DFT results

rhombohedral Cr$_{3}$Mg$_{2}$S$_{8}$Ti (space group R$\bar{3}$m) was studied in DFT-r2SCAN, where its bulk elastic modulus equals 87 GPa. cubic Cu$_{3}$O$_{12}$Ti$_{4}$Y (space group Im$\bar{3}$) was studied in DFT-r2SCAN, where its bulk elastic modulus equals 230 GPa. monoclinic B$_{4}$CoMn$_{3}$ (space group Pm) (j: 0.38, double counting: fixed, bands: pbesol, kelvin: 600) was studied in PBEsol+DMFT at 600 K with J = 0.38 eV and a fixed double counting, paramagnetic, where its E$_{g}$ (DMFT, paramagnetic) equals 0.0 eV, its mass renormalisation factor within DMFT equals 1.53, its linear specific-heat coefficient γ (DMFT, per f.u.) equals 34.7 mJ/(mol K²), its maximum persistent local magnetic moment along one axis in the paramagnetic state (DMFT) equals 0.56 μ_B and its largest DMFT instantaneous local moment m$_{inst}$ along the spin quantisation axis equals 1.82 μ_B. Gd3Cu3Sb4 (space group I-43d) was studied in DFT-r2SCAN (remark: the magnetic order is undecided), where its maximum local magnetic moment equals 7.06 μ_B, its net magnetization equals 0.37 T and its energy change from FM to the most stable non-FM ordering equals -7 meV per magnetic atom. orthorhombic CoFeSi(101) surface (space group Pnma) was studied in DFT-r2SCAN, where its work function Φ equals 4.62 eV. MgCdO2 (space group R-3m) was studied in DFT-r2SCAN, where its volume equals 11.2 Å³ per atom. Within DFT-r2SCAN, the (01-11) surface of Sr2MgH6 (space group P-3m1) is found to have an E$_{surf}$ of 0.53 J/m². trigonal Fe$_{7}$Mn$_{2}$(11$\bar{2}$0) surface (space group P$\bar{3}$m1) was studied in DFT-r2SCAN, where its work function Φ equals 4.55 eV. Within DFT-r2SCAN, tetragonal As$_{5}$Cu$_{6}$Sr$_{2}$ (space group I4/mmm) is found to have a volumetric mass density of 6.68 g/cm^3, an energy relative to competing phases of 13 meV/atom, a cohesion energy of 3.64 eV/atom and a DOS at the Fermi level of 0.24 per eV per atom. Within DFT-HSE06, tetragonal AlCu$_{2}$InSe$_{4}$ (space group I$\bar{4}$) is found to have a theoretical lowest direct bandgap of 1.47 eV and a theoretical band gap in the presence of spin-orbit coupling of 1.39 eV. Within r²SCAN+rVV10, the (001) surface of C22H4O2F8 (space group P-1) is found to have an E$_{surf}$ of 0.11 J/m². Within r²SCAN+rVV10, orthorhombic Sc$_{2}$Se$_{3}$ (space group Fddd) is found to have a bulk elastic modulus of 54 GPa.